DFT results

1. hydroxylated wurtzite ZnO(0001) with 5.6 bridging OH/nm², reaction O-SnBr3* + H2O → O-SnBr2(OH)* + HBr (co-reactant's ligand exchange; following O-H* + SnBr4 → O-SnBr3* + HBr; the grafted Sn is bonded to one O and one OH of the surface), slab model with a 1.08 nm² lateral cell: r²SCAN+rVV10 (remark: other bonds change too; the polar slab has an unscreened field; the reference surface relaxed to a lower form) Sn-O bond length of the newly formed bond in the product 2.08 Å